Calculated properties

At the PBE0-D3(BJ)/SMD//B3LYP-D4 with 12 explicit outer waters level, the reaction [Ti(C₂H₄NO₂)(OH)₃(H₂O)] + C₂H₅NO₂ ⇌ [Ti(C₂H₄NO₂)₂(OH)₂] + 2 H₂O in aqueous solution (ligand, in any protonation state: glycinate) (remark: not checked against measurements, and ωB97M-V/SMD's mean absolute error on binding constants is 1.8 log units) shows a decimal logarithm of the equilibrium constant K at 25 °C of -1.1. According to PBE0-D3(BJ)/SMD//B3LYP-D4 with 12 explicit outer waters, the aqueous equilibrium [Ti(OH)4(H2O)2] + HSO3⁻ + H⁺ ⇌ [Ti(SO3)(OH)2(H2O)2] + 2 H2O (ligand, in any protonation state: sulfite) (remark: not checked against measurements, and ωB97M-V/SMD's mean absolute error on binding constants is 1.8 log units) has a decimal logarithm of the equilibrium constant K at 25 °C of 8.5. At the r2SCAN-D4/SMD//B3LYP-D4 with no outer waters level, HF binding to [ZrF(OH)(H₂O)₆]²⁺ in water (giving [ZrF₂(H₂O)₆]²⁺ + H₂O) (remark: not checked against measurements, and ωB97M-V/SMD's mean absolute error on binding constants is 8.1 log units) shows a decimal logarithm of the equilibrium constant K at 25 °C of 9.8. At the ωB97M-V/SMD//B3LYP-D4 with 12 explicit outer waters plus a DLPNO-CCSD(T) correction found without them level, the reaction [VO₂(OH)₂]⁻ + H₂O₂ ⇌ [VO(O₂)(OH)₂]⁻ + H₂O in aqueous solution (ligand, in any protonation state: peroxide) (remark: not checked against measurements, and ωB97M-V/SMD's mean absolute error on binding constants is 1.8 log units; a large T1 diagnostic) shows a decimal logarithm of the equilibrium constant K at 25 °C of 3.8. According to ωB97M-V/SMD//B3LYP-D4 with 12 explicit outer waters plus a DLPNO-CCSD(T) correction found without them, the aqueous equilibrium [MoO3(OH)]⁻ + H2O2 ⇌ [MoO2(O2)(OH)]⁻ + H2O (ligand, in any protonation state: peroxide) (remark: not checked against measurements, and ωB97M-V/SMD's mean absolute error on binding constants is 1.8 log units) has a decimal logarithm of the equilibrium constant K at 25 °C of 3.7. At the LC-ωPBE-D3(BJ)/SMD//B3LYP-D4 with no outer waters level, the reaction [TaF₄(OH)(H₂O)] + HF ⇌ [TaF₅(H₂O)₂] in aqueous solution (remark: not checked against measurements, and ωB97M-V/SMD's mean absolute error on binding constants is 8.1 log units) shows a decimal logarithm of the equilibrium constant K at 25 °C of -0.5. At the ωB97M-V/C-PCM//B3LYP-D4 with no outer waters level, the reaction [Ti(OH)₄(H₂O)₂] + C₂H₆O₂ ⇌ [Ti(C₂H₅O₂)(OH)₃] + 3 H₂O in aqueous solution (ligand, in any protonation state: ethylene glycol) (remark: not checked against measurements, and ωB97M-V/SMD's mean absolute error on binding constants is 8.1 log units) shows a decimal logarithm of the equilibrium constant K at 25 °C of 5.1. At the LC-ωPBE-D3(BJ)/SMD//B3LYP-D4 with no outer waters level, the ligand-exchange reaction [VO₂(H₂O)₄]⁺ + C₂H₂O₄ → [VO(C₂HO₄)(OH)(H₂O)₂]⁺ + 2 H₂O in aqueous solution (ligand, in any protonation state: oxalate) (remark: not checked against measurements, and ωB97M-V/SMD's mean absolute error on binding constants is 8.1 log units) shows a decimal logarithm of the equilibrium constant K at 25 °C of -1.1. According to DLPNO-CCSD(T)/CBS//B3LYP-D4 plus ωB97M-V/SMD solvation with no outer waters and a literature proton hydration energy, the aqueous equilibrium [Hf(OH)2(H2O)6]²⁺ + NO3⁻ + H⁺ ⇌ [Hf(NO3)(OH)(H2O)5]²⁺ + 2 H2O (ligand, in any protonation state: nitrate) (remark: not checked against measurements, and ωB97M-V/SMD's mean absolute error on binding constants is 8.1 log units) has a decimal logarithm of the equilibrium constant K at 25 °C of 5.0. According to ωB97M-V/SMD//B3LYP-D4 with 12 explicit outer waters, the reaction [MoO₂F₃(OH)]²⁻ + HF ⇌ [MoO₂F₄]²⁻ + H₂O in aqueous solution (remark: not checked against measurements, and ωB97M-V/SMD's mean absolute error on binding constants is 1.8 log units) has a decimal logarithm of the equilibrium constant K at 25 °C of 3.9 and a ΔG° of reaction at 25 °C of -22.2 kJ/mol. According to ωB97M-V/C-PCM//B3LYP-D4 with no outer waters, the aqueous equilibrium [B(OH)3] + H4SiO4 ⇌ [B(H3SiO4)(OH)2] + H2O (ligand, in any protonation state: silicate) (remark: not checked against measurements, and ωB97M-V/SMD's mean absolute error on binding constants is 8.1 log units) has a decimal logarithm of the equilibrium constant K at 25 °C of -1.4. At the ωB97M-V/C-PCM//B3LYP-D4 with no outer waters level, the reaction [WO₄]²⁻ + H₄SiO₄ ⇌ [WO₃(H₂SiO₄)]²⁻ + H₂O in aqueous solution (ligand, in any protonation state: silicate) (remark: not checked against measurements, and ωB97M-V/SMD's mean absolute error on binding constants is 8.1 log units) shows a decimal logarithm of the equilibrium constant K at 25 °C of -2.7. At the PBE0-D3(BJ)/SMD//B3LYP-D4 with 12 explicit outer waters level, the ligand exchange [WO₂(OH)₂(H₂O)₂] + Cl⁻ + H⁺ ⇌ [WO₂Cl(OH)(H₂O)₂] + H₂O in water (remark: not checked against measurements, and ωB97M-V/SMD's mean absolute error on binding constants is 1.8 log units) shows a decimal logarithm of the equilibrium constant K at 25 °C of -2.9. At the LC-ωPBE-D3(BJ)/SMD//B3LYP-D4 with no outer waters level, the reaction [Sb(OH)₃] + NH₂OH ⇌ [Sb(NH₂OH)(OH)₃] in aqueous solution (ligand, in any protonation state: hydroxylamine) (remark: not checked against measurements, and ωB97M-V/SMD's mean absolute error on binding constants is 8.1 log units) shows a decimal logarithm of the equilibrium constant K at 25 °C of -2.7. According to PBE0-D3(BJ)/SMD//B3LYP-D4 with no outer waters, the reaction [Ti(OH)₄(H₂O)₂] + HNO₂ ⇌ [Ti(NO₂)(OH)₃(H₂O)] + 2 H₂O in aqueous solution (ligand, in any protonation state: nitrite) (remark: not checked against measurements, and ωB97M-V/SMD's mean absolute error on binding constants is 8.1 log units) has a decimal logarithm of the equilibrium constant K at 25 °C of 6.5. At the LC-ωPBE-D3(BJ)/SMD//B3LYP-D4 with no outer waters level, the reaction of [MoO₂(OH)₂(H₂O)] with C₂H₅NO₂ in water to give [MoO₂(C₂H₄NO₂)(OH)(H₂O)] and H₂O (ligand, in any protonation state: acetohydroxamate) (remark: not checked against measurements, and ωB97M-V/SMD's mean absolute error on binding constants is 8.1 log units) shows a decimal logarithm of the equilibrium constant K at 25 °C of 6.7. At the ωB97M-V/SMD//B3LYP-D4 with 12 explicit outer waters plus a DLPNO-CCSD(T) correction found without them level, the reaction [Ge(HO₂)(OH)₄]⁻ + H₂O₂ ⇌ [Ge(HO₂)₂(OH)₃]⁻ + H₂O in aqueous solution (ligand, in any protonation state: peroxide) (remark: not checked against measurements, and ωB97M-V/SMD's mean absolute error on binding constants is 1.8 log units) shows a decimal logarithm of the equilibrium constant K at 25 °C of 1.5. At the ωB97M-V/SMD//B3LYP-D4 with no outer waters level, the reaction [WO₂F₃(OH)]²⁻ + HF ⇌ [WO₂F₄]²⁻ + H₂O in aqueous solution (remark: not checked against measurements, and ωB97M-V/SMD's mean absolute error on binding constants is 8.1 log units) shows a decimal logarithm of the equilibrium constant K at 25 °C of 8.1 and a ΔG° of reaction at 25 °C of -46.1 kJ/mol. At the DLPNO-CCSD(T)/CBS//B3LYP-D4 plus ωB97M-V/SMD solvation with no outer waters level, the reaction [SiO(OH)₃]⁻ + C₃H₄O₄ ⇌ [Si(C₃H₂O₄)(OH)₃]⁻ + H₂O in aqueous solution (ligand, in any protonation state: malonate) (remark: not checked against measurements, and ωB97M-V/SMD's mean absolute error on binding constants is 8.1 log units) shows a decimal logarithm of the equilibrium constant K at 25 °C of 5.9. At the ωB97M-V/SMD//B3LYP-D4 with 12 explicit outer waters level, the reaction [MoO₃(OH)]⁻ + C₂H₆O₂ ⇌ [MoO₃(C₂H₅O₂)]⁻ + H₂O in aqueous solution (ligand, in any protonation state: ethylene glycol) (remark: not checked against measurements, and ωB97M-V/SMD's mean absolute error on binding constants is 1.8 log units) shows a decimal logarithm of the equilibrium constant K at 25 °C of -0.7 and a ΔG° of reaction at 25 °C of 4.2 kJ/mol. At the r2SCAN-D4/SMD//B3LYP-D4 with no outer waters level, the aqueous equilibrium [VO2(H2O)4]⁺ + H3PO4 ⇌ [VO2(H3PO4)(H2O)3]⁺ + H2O (ligand, in any protonation state: phosphate) (remark: not checked against measurements, and ωB97M-V/SMD's mean absolute error on binding constants is 8.1 log units) shows a decimal logarithm of the equilibrium constant K at 25 °C of 1.5. At the ωB97M-V/C-PCM//B3LYP-D4 with no outer waters level, the aqueous equilibrium [SiO2(OH)2]²⁻ + C6H6O2 ⇌ [SiO(C6H4O2)(OH)2]²⁻ + H2O (ligand, in any protonation state: catecholate) (remark: not checked against measurements, and ωB97M-V/SMD's mean absolute error on binding constants is 8.1 log units) shows a decimal logarithm of the equilibrium constant K at 25 °C of 11.7. According to ωB97M-V/C-PCM//B3LYP-D4 with no outer waters, the reaction [SiO₂(OH)₂]²⁻ + HF ⇌ [SiO₂F(OH)]²⁻ + H₂O in aqueous solution (remark: not checked against measurements, and ωB97M-V/SMD's mean absolute error on binding constants is 8.1 log units) has a decimal logarithm of the equilibrium constant K at 25 °C of 11.0. According to PBE0-D3(BJ)/SMD//B3LYP-D4 with no outer waters and a literature proton hydration energy, the aqueous equilibrium [Sb(OH)3] + NO3⁻ + H2O + H⁺ ⇌ [Sb(NO3)(OH)2(H2O)2] (ligand, in any protonation state: nitrate) (remark: not checked against measurements, and ωB97M-V/SMD's mean absolute error on binding constants is 8.1 log units) has a decimal logarithm of the equilibrium constant K at 25 °C of -4.5. At the ωB97M-V/SMD//B3LYP-D4 with no outer waters level, the reaction [TeO(OH)₅]⁻ + H₃PO₄ ⇌ [Te(HPO₄)(OH)₅]⁻ + H₂O in aqueous solution (ligand, in any protonation state: phosphate) (remark: not checked against measurements, and ωB97M-V/SMD's mean absolute error on binding constants is 8.1 log units) shows a decimal logarithm of the equilibrium constant K at 25 °C of 8.3 and a ΔG° of reaction at 25 °C of -47.5 kJ/mol. At the PBE0-D3(BJ)/SMD//B3LYP-D4 with no outer waters level, the reaction [ReO₂F₃(HF)] + HF ⇌ [ReOF₅(H₂O)] in aqueous solution (remark: not checked against measurements, and ωB97M-V/SMD's mean absolute error on binding constants is 8.1 log units) shows a decimal logarithm of the equilibrium constant K at 25 °C of -15.1. According to r2SCAN-D4/SMD//B3LYP-D4 with no outer waters, the aqueous equilibrium [Ge(OH)4] + C2H4O2 ⇌ [Ge(C2H3O2)(OH)3(H2O)] (ligand, in any protonation state: acetate) (remark: not checked against measurements, and ωB97M-V/SMD's mean absolute error on binding constants is 8.1 log units) has a decimal logarithm of the equilibrium constant K at 25 °C of -4.6. According to DLPNO-CCSD(T)/CBS//B3LYP-D4 plus ωB97M-V/SMD solvation with no outer waters, the aqueous equilibrium [TaO(OH)4(H2O)]⁻ + C6H6O2 ⇌ [TaO(C6H4O2)(OH)2(H2O)]⁻ + 2 H2O (ligand, in any protonation state: catecholate) (remark: not checked against measurements, and ωB97M-V/SMD's mean absolute error on binding constants is 8.1 log units) has a decimal logarithm of the equilibrium constant K at 25 °C of 10.7. According to DLPNO-CCSD(T)/CBS//B3LYP-D4 plus ωB97M-V/SMD solvation with no outer waters, the reaction [Hf(OH)₄(H₂O)₂] + C₆H₆O₂ ⇌ [Hf(C₆H₄O₂)(OH)₂(H₂O)₂] + 2 H₂O in aqueous solution (ligand, in any protonation state: catecholate) (remark: not checked against measurements, and ωB97M-V/SMD's mean absolute error on binding constants is 8.1 log units) has a decimal logarithm of the equilibrium constant K at 25 °C of 6.8. According to LC-ωPBE-D3(BJ)/SMD//B3LYP-D4 with no outer waters and a literature proton hydration energy, the addition of H⁺ and CH₃O₃S⁻ to [Zr(OH)₄(H₂O)₂](aq) with loss of H₂O to produce [Zr(CH₃O₃S)(OH)₃(H₂O)₂](aq) (ligand, in any protonation state: methanesulfonate) (remark: not checked against measurements, and ωB97M-V/SMD's mean absolute error on binding constants is 8.1 log units) has a decimal logarithm of the equilibrium constant K at 25 °C of 8.2. At the ωB97M-V/SMD//B3LYP-D4 with no outer waters level, the aqueous equilibrium [B(OH)4]⁻ + H2O2 ⇌ [B(HO2)(OH)3]⁻ + H2O (ligand, in any protonation state: peroxide) (remark: not checked against measurements, and ωB97M-V/SMD's mean absolute error on binding constants is 8.1 log units) shows a decimal logarithm of the equilibrium constant K at 25 °C of 3.1 and a ΔG° of reaction at 25 °C of -17.6 kJ/mol. At the ωB97M-V/C-PCM//B3LYP-D4 with no outer waters level, the aqueous equilibrium [Hf(OH)4(H2O)2] + C3H6O3 ⇌ [Hf(C3H4O3)(OH)2(H2O)3] + H2O (ligand, in any protonation state: L-lactate) (remark: not checked against measurements, and ωB97M-V/SMD's mean absolute error on binding constants is 8.1 log units) shows a decimal logarithm of the equilibrium constant K at 25 °C of 5.0.